| Compound | Symmetry | Case | expt. | Functional | Remark | Result |
|---|---|---|---|---|---|---|
| OH-terminated amorphous Al2O3 (7.2 OH nm⁻²) | - | reaction Si(nPr)Cl3 → Si(nPr)Cl2* + Cl* (Si(nPr)Cl3 = trichloro(propyl)silane), 1.11 nm² periodic slab, gas held at 10 Pa | - | transition-state theory on ωB97M-V//r²SCAN+rVV10 | r2SCAN+rVV10 missed its lab check on sticking probabilities; includes a surface proton's move; one patch of a glass that a learned potential made; the product can fall back, so it assumes a further step that takes 1 s; the slab has a lower form; with estimated vibrations | log10 of the site-normalised net rate (s⁻¹) at 150 °C, parallel reactions not considered -8.8; log10 of the site-normalised net rate (s⁻¹) at 250 °C, parallel reactions not considered -10.0; log10 of the site-normalised net rate (s⁻¹) at 350 °C, parallel reactions not considered -10.8; log10 of the site-normalised net rate (s⁻¹) at 450 °C, parallel reactions not considered -11.4 |
| RhCl(CO)2* → Rh(CO)2* + Cl* on Rh(111) already carrying 6.0 × 10¹⁴ O adatoms/cm² | - | periodic surface cell of 1.01 square nanometres | - | optB88-vdW//rev-vdW-DF2 | the same calculation in rev-vdW-DF2 missed its lab check on clean surfaces' barriers; the barrier may be too high, as the path starts above the reactants' lowest state; the layer rearranges into a higher form than its reference, and a lower one may exist | activation barrier relative to the adsorbed reactant 0.73 eV; TS energy vs. gas-phase reactant -1.88 eV; ΔΔE_TS (covered − clean, each vs. gas phase) 1.42 eV |
| α-cristobalite SiO2(101) with 4.9 Si-CH3 per nm² | - | etch step (*O)3Si(CH3) + HCl(g) → (*O)3SiCl + CH4(g) (HCl replacing CH3), 1.63 nm² cell | - | rev-vdW-DF2//r²SCAN+rVV10 | not checked against measurements | energy of adsorption before reaction (negative = favourable) -0.32 eV; reaction energy from separated reactants to separated products -1.03 eV; energy of reaction from infinitely separated reactants to surface-bound products prior to desorption -1.11 eV; desorption energy E_des of the volatile product 0.08 eV |
| an isolated pair of neutral Y and Mo atoms | - | lowest electronic state found, spin-unrestricted | - | scalar-relativistic r²SCAN | - | ⟨S²⟩ at 2.2 Å 4.17 |
| the gas-phase dissociative ionization e⁻ + TiCl(OH) → TiCl⁺ + OH + 2 e⁻ | - | - | - | r²SCAN-D4//ωB97X-D3(BJ) | not checked against measurements | thermodynamic threshold energy at 0 K 12.35 eV |
| amorphous fluorinated silicon oxide (SiOF) with 7 at.% fluorine (simulation cell Si36F8O68) | - | reaction Si-O + H2 → Si-H + H-O of one molecule with one Si-O bond, one representative site, d(Si–O) = 1.62 Å, ∠Si–O–Si = 150°, attacked Si bound to 4 O, leaving O to 2 Si | - | r²SCAN+rVV10 | the glass is a bond-switching model | zero-point energy correction to the pre-reaction complex energy (relative to the free gas and the empty glass) 0.03 eV; ZPE correction to the barrier measured from the separated reactants (free gas and empty glass) 0.13 eV; ZPE-corrected minus uncorrected reaction energy (both measured from the free gas and the empty glass) 0.26 eV |
| zinc monoselenide | - | Fe substituting for Zn | ZnSe (F-43m): defect level above the valence band = 1.1 eV (for Fe, donor (0/+), substitutional on cation site), defect level above the valence band = 1.25 eV (for Fe, single donor (0/+)) | DD-RSH-CAM | less sure for a partly filled d or f shell; this method missed its lab check | trap level Et − Ev (0/+) 0.60 eV; donor ionization energy (0/+) 2.48 eV |
| Mo(110) with adsorbed BH3 | - | - | - | r²SCAN+rVV10//rev-vdW-DF2 | the same calculation in rev-vdW-DF2 missed its lab check | chemisorption or physisorption energy (negative if bound) -3.18 eV |
| amorphous InGaZnO4 | - | Ga atom (bonded to 4 O; 2.98 Å from the defect) at an O vacancy (charge +2; the missing O was bonded to 3 In and 1 Zn; nearest metals In at 2.1 Å, Zn at 2.2 Å, In at 2.4 Å, In at 2.9 Å and Ga at 3.0 Å) | - | LAK on r²SCAN geometries | such values missed their lab check; a learned potential made the glass | C_Q(⁷¹Ga) -14.3 MHz |
| amorphous MoO3 with 4.1 × 10¹⁴ OH/cm² (model of Mo native oxide) | - | reaction O-H* + MoO2Cl2 → O-MoOCl2(OH)*, 1.46 nm² periodic slab model | - | optB88-vdW//r²SCAN+rVV10 | r2SCAN+rVV10 missed its lab check on barriers; an approximate top, which may be no true saddle; one patch of a glass that a learned potential made | surface reaction barrier starting from the adsorbed state 0.59 eV; ΔETS (vs. separated reactants) -0.36 eV |
| solution-phase reaction H2O + GeH2F(GeH3) → H2 + GeHF(OH)(GeH3) (solvent: water) | - | undissociated species, c = 1 mol/L, pure H2O as implicit solvent only | - | DLPNO-CCSD(T)/CBS//B3LYP-D4 plus ωB97M-V/SMD solvation | checked against only a few measurements | free energy of reaction ΔGr (T = 25 °C) -15.7 kJ mol⁻¹ |
| amorphous SiO2 layer between (0001)-oriented ruthenium electrodes with an additional 1.1 oxygen atoms per square nanometre | - | mean line of the regular Si atoms 3 to 5.5 Å from the metal in the amorphous SiO2 in a stack | - | r²SCAN ΔSCF | one small model of the interface; the oxide's binding energies are probably too high | binding energy of the silicon 2p core level from the Fermi energy, calibrated using one experimental line 103.66 eV |
| amorphous In-Ga-Zn oxide (In:Ga:Zn = 3:1:2) | - | Zn atom (neighbours O at 1.91, 1.99, 2.06 and 2.18 Å; nearest metal Zn at 2.67 Å; 2.04 Å from the defect) at an O vacancy (charge +2; the missing O was bonded to 1 In, 2 Ga and 1 Zn; nearest metals Zn at 2.0 Å, In at 2.1 Å, Ga at 2.2 Å, Ga at 2.3 Å and In at 3.7 Å) | - | r²SCAN ΔSCF | not checked against measurements; a learned potential made the glass; includes a lasting rearrangement of the glass; without the cell's charged background, about 0.2 eV higher per unit of positive charge | Zn 2p core-level shift (CLS) from the mean Zn binding energy in the pristine film 0.39 eV |
| amorphous In-Ga-Zn oxide (In:Ga:Zn = 3:1:1) | - | O atom (bonded to 1 In, 1 Ga and 2 Zn at 1.92 to 2.17 Å), defect-free, quenched sample 2 | - | LAK on r²SCAN geometries | such values missed their lab check; a learned potential made the glass | oxygen-17 quadrupolar coupling C_Q -2.17 MHz |
| (01-12) InF3 | - | reaction In* + 3 F* + TMEDA(g) → In vacancy + InF3(TMEDA)(g) (TMEDA = tetramethylethylenediamine) at a top In atom (originally bonded to 6 F), in-plane supercell area: 1.17 nm2 | - | r²SCAN+rVV10 | not checked against measurements | overall reaction energy per removed atom 2.53 eV |
| atomic Br adsorbed on bare anatase TiO2(101) | - | coverage 0.86 per nm² | - | r²SCAN+rVV10 | not checked against measurements | E_slab+ads − E_slab − E_ads,free -0.57 eV; ΔE_ads relative to ½ Br2(g) 0.60 eV |
| reaction NH3* + F* → NH2* + HF* on Si-terminated TaSi2(10-12) | - | - | - | harmonic transition-state theory on RPBE//rev-vdW-DF2 | the saddle is mainly another motion than the bond's breaking | 200 °C forward rate constant per site at unit coverages, log10(k/s⁻¹) 1.2; 300 °C forward rate constant per site at unit coverages, log10(k/s⁻¹) 3.3; 400 °C forward rate constant per site at unit coverages, log10(k/s⁻¹) 4.7; log10 kb (s⁻¹ per site, unit coverages) at 300 °C 7.4 |
| cubic HfRh3B | Pm-3m | after r2SCAN structural relaxation | - | PBEsol + Boltzmann transport with a constant relaxation time | the same calculation in r2SCAN missed its lab check on Hall coefficients for a constant mean free path; its Fermi surface is small, so slight doping could change this greatly; it has a gap, or nearly one, in some functional, so may be no metal; the mean Hall coefficient's sign depends on the scattering that is assumed | ordinary Hall coefficient R0 in the weak-field limit at 295 K (negative for electron-like carriers) -44.9 ×10⁻¹⁰ m³/C |
| one Fe atom on free-standing monolayer h-BN with a four-atom hole (one N and its three neighbours) | - | - | - | r²SCAN+rVV10 | this method missed its lab check | adsorption energy at the most stable site, relative to the isolated atom (positive = bound) 8.01 eV; penetration transition-state energy vs. free atom -7.95 eV; ΔE at the most stable site vs. bulk Fe -3.12 eV; energy relative to bulk Fe at the transition state for passing through -3.07 eV; ΔE at the most stable site, relative to an adatom on the defect-free sheet -7.61 eV; ΔETS for passing through the sheet (ref. adatom on pristine sheet) -7.56 eV |
| (0001) face of beta-Si3N4 bearing 6.0 NH2 and 6.0 NH species per square nanometre | - | surface N atom (bonded to 2 Si, and to Si of the adsorbate; 1.4 Å below the adsorbate-free surface's top heavy atom) beside the adsorbed product of the step N-H* + N-SiH3* → (N)2SiH2* + H2 (earlier: SiH3(NiPr2) binds at N-H and loses NiPr2 as HNiPr2), θ = 0.67 nm⁻² | - | r²SCAN+rVV10 | the product may have lower forms | N–Si bond length 1.74 Å; N–Si(ads) bond length 1.76 Å |
| interstitial hydrogen in amorphous indium zinc oxide (In:Zn = 1:1) | - | N = 162 atoms, sample 7 | - | r²SCAN + transition-state theory | a learned potential made the glass; the activation energy is too high, to judge by measurements | log10 of the defect diffusivity in cm²/s, charge +1, 100 °C -16.7; log10 of the defect diffusivity in cm²/s, charge +1, 200 °C -13.4; log10 of the defect diffusivity in cm²/s, charge +1, 300 °C -11.3; log10 of the defect diffusivity in cm²/s, charge +1, 400 °C -9.9 |
| gaseous AlMe3(thf) | - | name: trimethyl(tetrahydrofuran)aluminium | - | ωB97M-V//ωB97X-D3(BJ) | not checked against measurements | vertical IE 8.76 eV; IP_ad 7.67 eV |
| reaction C2* → 2 C* on Si-terminated C49-TiSi2(021) (axes a < c < b) | - | - | - | rev-vdW-DF2 | this method missed its lab check | activation barrier relative to the adsorbed reactant 0.88 eV |
| t-Hf0.75Zr0.25O2:Sr (P42/nmc) with 3.12% Sr on the cation sublattice and 1.56% charge-compensating V_O on the O sublattice | - | fully relaxed Hf23Zr8SrO63 supercell, one special quasi-random structure | - | r²SCAN+rVV10 | the tetragonal cell is distorted, and is tetragonal only on average | volume per cation 33.35 Å^3 |
| clean AlN(10-10) | - | reaction NH3(g) → NH2* + H* (dissociative adsorption; NH2 goes to the Al atom and H to the N atom) at two bonded surface atoms (bare Al and bare N), 1.23 nm² cell | - | transition-state theory on RPBE//r²SCAN+rVV10 | r2SCAN+rVV10 missed its lab check on barriers | log10 k (s⁻¹) for barrier crossing from the adsorbed state, 1100 °C 11.2; log10 k (s⁻¹) for barrier crossing from the adsorbed state, 1350 °C 11.6; log10 k (s⁻¹) for barrier crossing from the adsorbed state, 1600 °C 11.8 |
| gas-phase dissociative ionization e⁻ + nHexNH2 → NH2CH2CH2CH2CH2 + C2H5⁺ + 2 e⁻ | - | parent molecule: hexylamine | - | r²SCAN-D4//ωB97X-D3(BJ) | - | thermodynamic threshold energy at 0 K 11.61 eV |
| aqueous equilibrium [Zr(H2O)8]⁴⁺ + F⁻ ⇌ [ZrF(H2O)7]³⁺ + H2O | - | - | - | r²SCAN-D4/SMD//B3LYP-D4 with no outer waters | the same calculation in ωB97M-V/SMD missed its lab check; the method's mean absolute error on like measurements is 8.8 log units | common logarithm of the equilibrium binding constant at 25 °C 29.3 |
| atomic H on the Al-terminated θ-CuAl2(001) surface | - | the most weakly bound atom of an adsorbed layer of 9.6 H atoms/nm² (7 per cell), with the others left on the surface, most stable site | - | rev-vdW-DF2 | - | maximum displacement of a substrate atom due to all H atoms in the supercell 0.57 Å; host-lattice strain energy per cell due to all H atoms 1.17 eV |
| lithium- and scandium-codoped wurtzite ZnO, with 25% and 25% of cation sites occupied, respectively | - | fully relaxed Zn24Li12Sc12O48 supercell, one special quasi-random structure | - | r2SCAN meta-GGA | the same calculation in r2SCAN+rVV10 missed its lab check | ε∞ (E ⊥ c) 3.75; ε∞ parallel to c 3.83 |
| lone Ge adatom on pristine Si(100) (asymmetric dimers, p(2×2) periodicity) | - | - | - | HSE06//r²SCAN+rVV10 | the same calculation in r2SCAN+rVV10 missed its lab check on barriers; probably depends on the cell's size; assumes that the spin changes freely along the path | lowest-barrier direction's hop activation energy 0.603 eV; Ea for hopping along the second-fastest diffusion direction 0.966 eV |
| reaction Ir(cyclo[CCH2CH2CHCHCH2CH2CH])(EtCp)* → Ir(EtCp)* + cyclo[CCH2CH2CHCHCH2CH2CH]* on Ir(111) | - | - | - | rev-vdW-DF2 | this method puts whole depositions too far uphill | surface reaction energy ΔE, each adsorbate in its own cell 0.03 eV |
| polar orthorhombic (Pca21) ZrO2 with Sn on 6.25% of the cation sites and uncompensated vacancies on 3.12% of the O sites | - | stress-free, one quasi-random Zr30Sn2O62 cell, uniform polarization reversal with oxygen crossing the cation planes, through Pbcm | - | DFT (PBEsol) | the same calculation in r2SCAN+rVV10 missed its lab check; real films switch at far lower fields | intrinsic coercive field from the maximum slope of the switching path, forward 12.5 MV/cm; intrinsic Ec from the steepest slope of the path (backward) 12.6 MV/cm |